[r2SCAN+rVV10] NbGaCoS4 in P-4m2: density = 4.78 g/cm3, E_compound − E_competing phases = 122 meV atom⁻¹, E_coh per atom = 4.71 eV per atom, electronic density of states at the Fermi level N(EF) = 0.36 per eV per atom
[r2SCAN+rVV10] ScCa2AsS2 in I4/mmm: density = 3.34 g/cm3, E_compound − E_competing phases = 17 meV atom⁻¹, E_coh per atom = 5.15 eV per atom, electronic density of states at the Fermi level N(EF) = 0.04 per eV per atom
[r2SCAN+U+rVV10] CoCuBi2O6 in Pnma: density = 8.04 g/cm3, E_compound − E_competing phases = 39 meV atom⁻¹
[r2SCAN] Mn3Ba3O7 in C2/c: density = 6.04 g/cm3, E_coh per atom = 5.23 eV per atom
[r2SCAN+U] WMnBa4LiTeO12 in P-3m1: density = 6.57 g/cm3, E_compound − E_competing phases = 4 meV atom⁻¹
[r2SCAN] W5Si2 in R-3m: density = 15.42 g/cm3, E_compound − E_competing phases = 329 meV atom⁻¹, E_coh per atom = 6.83 eV per atom, electronic density of states at the Fermi level N(EF) = 0.57 per eV per atom
[SCAN] Bi2Ge2O7 in Fd-3m: density = 8.54 g/cm3
[r2SCAN] MgCu4O3 in Pm: density = 6.31 g/cm3, E_compound − E_competing phases = 95 meV atom⁻¹, E_coh per atom = 4.26 eV per atom, electronic density of states at the Fermi level N(EF) = 0.17 per eV per atom
[r2SCAN] ZnMgTe2 in I-42d: density = 4.60 g/cm3, E_compound − E_competing phases = 14 meV atom⁻¹, E_coh per atom = 2.73 eV per atom
[r2SCAN] AlSbF8 in C2/c: density = 3.26 g/cm3, E_compound − E_competing phases = 38 meV atom⁻¹, E_coh per atom = 4.27 eV per atom
[r2SCAN+rVV10] Sn2Al2BeN4 in P21: density = 5.14 g/cm3, E_compound − E_competing phases = 71 meV atom⁻¹, E_coh per atom = 5.08 eV per atom, electronic density of states at the Fermi level N(EF) = 0.05 per eV per atom
[r2SCAN] Au3Ir2 in Pmmn: density = 19.86 g/cm3, E_compound − E_competing phases = 30 meV atom⁻¹, E_coh per atom = 4.87 eV per atom, electronic density of states at the Fermi level N(EF) = 0.52 per eV per atom